DFT results

compound & space group & system & theory & density of states within about 0.4 eV of the Fermi level [states/eV per atom] \\
\hline
La2RhAu3Zn4 & P-4m2 & neutral Rh-on-Au antisite (5-fold site), 30-atom cell & r2SCAN & 0.565 \\